First-principles data

amorphous indium gallium oxide with an atomic In:Ga ratio of 1:2, O atom (bonded to 3 In and 1 Ga at 1.91 to 2.21 Å), sample 5, generated by quenching, no defect introduced by r²SCAN with semicore states (remark: such values missed their lab check; a learned potential made the glass) → NQCC C_Q for ¹⁷O 1.39 MHz
amorphous indium zinc oxide with an atomic In:Zn ratio of 1:5, O atom (of a hydroxyl; neighbours Zn at 1.96 Å (which has 4 O), Zn at 2.00 Å (4 O), Zn at 2.21 Å (5 O); H at 0.976 Å; 0.98 Å from the defect) at interstitial H (charge -1; as a hydroxyl; nearest metals Zn at 2.3 Å, Zn at 2.5 Å, Zn at 2.5 Å, Zn at 2.5 Å and In at 2.8 Å) by HSE06 on r²SCAN geometries (remark: such values missed their lab check; a learned potential made the glass; it may ionize in a larger cell; metals trap two of the electrons, and in HSE06 such forms are almost never as stable as charge +1; includes a lasting rearrangement of the glass) → NQCC C_Q for ¹⁷O -5.61 MHz, electric-field-gradient (EFG) asymmetry η 0.68
amorphous indium zinc oxide with an atomic In:Zn ratio of 1:2, O atom (bonded to 2 In and 2 Zn; 2.80 Å from the defect) at an O vacancy holding two H (charge +2; as one H on metal and a hydroxyl; the missing O was bonded to 1 In and 3 Zn; nearest metals Zn at 1.9 Å, Zn at 2.0 Å, In at 2.2 Å, Zn at 2.2 Å and Zn at 2.8 Å) by HSE06 on r²SCAN geometries (remark: such values missed their lab check; a learned potential made the glass; the sign means little, as η is near 1) → NQCC C_Q for ¹⁷O -2.84 MHz
amorphous indium gallium oxide with an atomic In:Ga ratio of 2:1, O atom (bonded to 3 In and 1 Ga at 1.97 to 2.27 Å), sample 7, generated by quenching, no defect introduced by LAK on r²SCAN geometries (remark: such values missed their lab check; a learned potential made the glass) → NQCC C_Q for ¹⁷O 3.12 MHz
amorphous gallium zinc oxide with an atomic Ga:Zn ratio of 1:2, O atom (bonded to 5 Zn; to 4 Zn without the defect; 3.34 Å from the defect) at interstitial H (charge -1; as a hydroxyl; nearest metals Zn at 2.4 Å, Zn at 2.6 Å, Zn at 2.6 Å, Zn at 2.6 Å and Zn at 2.7 Å) by HSE06 on r²SCAN geometries (remark: such values missed their lab check; a learned potential made the glass; metals trap two of the electrons, and in HSE06 such forms are almost never as stable as charge +1; includes a lasting rearrangement of the glass) → NQCC C_Q for ¹⁷O -4.22 MHz
amorphous indium gallium oxide with an atomic In:Ga ratio of 3:1, O atom (bonded to 4 In; 2.48 Å from the defect) at an O vacancy (charge +2; the missing O was bonded to 4 In; nearest metals In at 2.2 Å, In at 2.4 Å, In at 2.7 Å, In at 2.7 Å and In at 3.3 Å) by HSE06 on r²SCAN geometries (remark: such values missed their lab check; a learned potential made the glass; includes a lasting rearrangement of the glass) → NQCC C_Q for ¹⁷O 1.62 MHz
amorphous In-Ga-Zn-O (In:Ga:Zn = 1:1:4), O atom (bonded to 1 In, 1 Ga and 2 Zn; 3.83 Å from the defect) at an O vacancy (charge 0; the missing O was bonded to 2 Ga and 2 Zn; nearest metals Ga at 1.5 Å, Ga at 1.6 Å, Zn at 2.5 Å, Zn at 2.8 Å and Zn at 3.3 Å) by LAK on r²SCAN geometries (remark: such values missed their lab check; a learned potential made the glass; includes a lasting rearrangement of the glass) → NQCC C_Q for ¹⁷O -3.17 MHz
amorphous In-Ga-Zn-O (In:Ga:Zn = 1:4:1), O atom (bonded to 2 Ga and 1 Zn; 2.61 Å from the defect) at interstitial H (charge -1; as H on metal; nearest metals Ga at 1.6 Å, Zn at 1.8 Å, Ga at 2.8 Å, Ga at 2.9 Å and In at 3.1 Å) by HSE06 on r²SCAN geometries (remark: such values missed their lab check; a learned potential made the glass; usually not the lowest form at this charge; includes a lasting rearrangement of the glass) → NQCC C_Q for ¹⁷O 4.81 MHz
amorphous In-Zn oxide (In:Zn = 1:3), O atom (bonded to 4 Zn; 2.97 Å from the defect) at an O vacancy with one H 2.2 Å away (charge -1; as H on metal; the missing O was bonded to 1 In and 3 Zn; the metals nearest to the vacant site are Zn at 1.6 Å, In at 1.9 Å, Zn at 2.1 Å, Zn at 2.2 Å and Zn at 3.2 Å) by HSE06 on r²SCAN geometries (remark: such values missed their lab check; a learned potential made the glass; the structure isn't a minimum in HSE06; it may ionize in a larger cell; metals trap two of the electrons, and in HSE06 such forms are almost never as stable as charge +1; the sign means little, as η is near 1) → NQCC C_Q for ¹⁷O 1.86 MHz
amorphous In-Ga-Zn-O (In:Ga:Zn = 3:2:1), O atom (bonded to 1 In, 1 Ga and 1 Zn at 1.84 to 2.13 Å), sample 5, generated by quenching, no defect introduced by r²SCAN with semicore states (remark: such values missed their lab check; a learned potential made the glass) → NQCC C_Q for ¹⁷O -4.54 MHz
amorphous gallium zinc oxide with an atomic Ga:Zn ratio of 2:1, O atom (bonded to 2 Ga and 1 Zn; to 3 Ga and 1 Zn without the defect; 1.94 Å from the defect) at an O vacancy (charge +2; the missing O was bonded to 2 Ga and 1 Zn; nearest metals Zn at 1.7 Å, Ga at 2.2 Å, Ga at 2.6 Å, Ga at 3.1 Å and Zn at 3.1 Å) by DFT-r2SCAN (remark: such values missed their lab check; a learned potential made the glass; includes a lasting rearrangement of the glass) → NQCC C_Q for ¹⁷O 4.51 MHz, electric-field-gradient (EFG) asymmetry η 0.72
amorphous In-Ga-Zn-O (In:Ga:Zn = 2:3:1), O atom (bonded to 2 In, 1 Ga and 1 Zn; 3.45 Å from the defect) at an O vacancy holding one H (charge +1; as H on metal; the missing O was bonded to 2 In and 2 Ga; nearest metals In at 2.1 Å, Ga at 2.2 Å, Ga at 2.4 Å, In at 2.5 Å and Zn at 2.9 Å) by HSE06 on r²SCAN geometries (remark: such values missed their lab check; a learned potential made the glass) → NQCC C_Q for ¹⁷O -2.49 MHz
amorphous In-Ga oxide (In:Ga = 1:1), O atom (bonded to 2 In and 1 Ga; 2.64 Å from the defect) at an O vacancy holding one H (charge -1; as H on metal; the missing O was bonded to 3 In and 1 Ga; nearest metals Ga at 1.5 Å, In at 2.4 Å, In at 2.4 Å, In at 2.5 Å and Ga at 3.6 Å) by LAK on r²SCAN geometries (remark: such values missed their lab check; a learned potential made the glass; it may ionize in a larger cell; metals trap two of the electrons, and in HSE06 such forms are almost never as stable as charge +1) → NQCC C_Q for ¹⁷O 4.61 MHz
amorphous In-Ga-Zn-O (In:Ga:Zn = 1:2:1), O atom (bonded to 1 In, 1 Ga and 1 Zn at 1.81 to 2.13 Å), sample 6, generated by quenching, no defect introduced by r²SCAN with semicore states (remark: such values missed their lab check; a learned potential made the glass) → NQCC C_Q for ¹⁷O 3.80 MHz
amorphous In-Ga-Zn-O (In:Ga:Zn = 1:3:2), O atom (bonded to 1 Ga and 2 Zn at 1.82 to 1.99 Å) (the higher in coupling of 2 such), sample 6, generated by quenching, no defect introduced by LAK on r²SCAN geometries (remark: such values missed their lab check; a learned potential made the glass) → NQCC C_Q for ¹⁷O 4.06 MHz
amorphous In-Ga-Zn-O (In:Ga:Zn = 3:1:1), O atom (bonded to 1 In, 1 Ga and 1 Zn; 2.58 Å from the defect) at interstitial H (charge -1; as H on metal; nearest metals In at 1.9 Å, In at 2.0 Å, Zn at 2.7 Å, Ga at 2.9 Å and In at 3.4 Å) by LAK on r²SCAN geometries (remark: such values missed their lab check; a learned potential made the glass; usually not the lowest form at this charge) → NQCC C_Q for ¹⁷O 5.08 MHz
amorphous gallium zinc oxide with an atomic Ga:Zn ratio of 1:1, O atom (bonded to 2 Ga and 1 Zn; 3.22 Å from the defect) at an O vacancy holding two H (charge 0; as two H on metals; the missing O was bonded to 2 Ga and 1 Zn; nearest metals Ga at 1.8 Å, Zn at 2.0 Å, Zn at 3.0 Å, Zn at 3.1 Å and Ga at 3.2 Å) by DFT-r2SCAN (remark: such values missed their lab check; a learned potential made the glass; includes a lasting rearrangement of the glass) → NQCC C_Q for ¹⁷O 4.73 MHz, electric-field-gradient (EFG) asymmetry η 0.81
amorphous In-Zn oxide (In:Zn = 1:1), O atom (bonded to 3 In and 1 Zn; 3.41 Å from the defect) at an O vacancy with one H 2.2 Å away (charge -1; as H on metal; the missing O was bonded to 2 In and 1 Zn; the metals nearest to the vacant site are In at 1.6 Å, In at 1.8 Å, Zn at 2.3 Å, In at 3.2 Å and In at 3.3 Å) by HSE06 on r²SCAN geometries (remark: such values missed their lab check; a learned potential made the glass; the structure isn't a minimum in HSE06; it may ionize in a larger cell; metals trap two of the electrons, and in HSE06 such forms are almost never as stable as charge +1; the sign means little, as η is near 1) → NQCC C_Q for ¹⁷O -1.32 MHz
amorphous In-Ga-Zn oxide (In:Ga:Zn = 2:1:1), O atom (bonded to 2 In and 1 Ga; to 3 In and 1 Ga without the defect; 1.73 Å from the defect) at interstitial H (charge -1; as a hydroxyl; nearest metals Ga at 2.4 Å, In at 2.5 Å, Ga at 2.7 Å, Zn at 2.7 Å and In at 2.7 Å) by DFT-r2SCAN (remark: such values missed their lab check; a learned potential made the glass; metals trap two of the electrons, and in HSE06 such forms are almost never as stable as charge +1; includes a lasting rearrangement of the glass) → NQCC C_Q for ¹⁷O -3.74 MHz, electric-field-gradient (EFG) asymmetry η 0.79
amorphous In-Ga-Zn-O (In:Ga:Zn = 5:1:3), O atom (bonded to 1 In, 1 Ga and 1 Zn; 2.64 Å from the defect) at an O vacancy holding one H (charge -1; as H on metal; the missing O was bonded to 4 In; nearest metals In at 1.7 Å, In at 1.8 Å, In at 2.2 Å, In at 2.4 Å and Zn at 3.2 Å) by LAK on r²SCAN geometries (remark: such values missed their lab check; a learned potential made the glass; it may ionize in a larger cell; metals trap two of the electrons, and in HSE06 such forms are almost never as stable as charge +1; the sign means little, as η is near 1) → NQCC C_Q for ¹⁷O -4.34 MHz
amorphous In-Ga-Zn-O (In:Ga:Zn = 2:1:3), O atom (bonded to 2 In and 1 Ga; to 2 In, 1 Ga and 1 Zn without the defect; 1.62 Å from the defect) at interstitial H (charge -1; as a hydroxyl; nearest metals Zn at 2.1 Å, Zn at 2.3 Å, Zn at 2.4 Å, In at 2.5 Å and In at 2.7 Å) by DFT-r2SCAN (remark: such values missed their lab check; a learned potential made the glass; the structure isn't a minimum in HSE06; metals trap two of the electrons, and in HSE06 such forms are almost never as stable as charge +1; includes a lasting rearrangement of the glass) → NQCC C_Q for ¹⁷O -3.82 MHz, electric-field-gradient (EFG) asymmetry η 0.63
amorphous indium gallium oxide with an atomic In:Ga ratio of 1:5, O atom (bonded to 3 Ga at 1.86 to 1.91 Å), sample 3, generated by quenching, no defect introduced by r²SCAN with semicore states (remark: such values missed their lab check; a learned potential made the glass) → NQCC C_Q for ¹⁷O 6.81 MHz
amorphous indium zinc oxide with an atomic In:Zn ratio of 2:1, O atom (bonded to 3 In and 1 Zn at 2.07 to 2.32 Å), sample 7, generated by quenching, no defect introduced by r²SCAN with semicore states (remark: such values missed their lab check; a learned potential made the glass) → NQCC C_Q for ¹⁷O -3.83 MHz
amorphous form of Ga2O3, O atom (bonded to 3 Ga; 2.55 Å from the defect) at interstitial H (charge +1; as a hydroxyl; nearest metals Ga at 2.5 Å, Ga at 2.5 Å, Ga at 2.6 Å, Ga at 2.8 Å and Ga at 2.8 Å) by LAK on r²SCAN geometries (remark: such values missed their lab check; a learned potential made the glass) → NQCC C_Q for ¹⁷O 4.73 MHz